Calculated properties

crystal	case	method	remark	¹⁷O NMR quadrupolar coupling parameter C_Q [MHz]
amorphous InGaZnO4 of low density (4.75 g/cm³)	O atom (bonded to 1 In and 2 Zn; 3.89 Å from the defect) at interstitial H (charge -1; as H on metal; nearest metals Ga at 1.6 Å, Zn at 2.4 Å, Ga at 3.3 Å, Zn at 3.4 Å and Zn at 3.5 Å)	LAK on r2SCAN geometries	such values missed their lab check; a learned potential made the glass; usually not the lowest form at this charge	4.02